DFT results

In7PAs4Sb2 (space group R3m) by r2SCAN → E_form -0.31 eV/atom
Ir3PtSi4 (space group P4/mmm) by PBEsol → E_form -0.35 eV/atom
lead metaniobate (PbNb2O6) (space group C2/m) by r²SCAN+rVV10 → E_form -2.62 eV/atom
LaPtI (space group P-3m1) by rev-vdW-DF2 → E_form -1.45 eV/atom
SrPt3Sn2 (space group P6/mmm) by optB88-vdW → E_form -0.63 eV/atom
tantalum digermanide (TaGe2) (space group Fddd) by optB88-vdW → E_form -0.02 eV/atom
BaSc2S2Se2 (space group Cccm) by PET-OMAD-S (machine-learned potential) → E_form -1.77 eV/atom
Co2GaGe (space group Fm-3m) by rev-vdW-DF2 → E_form -0.18 eV/atom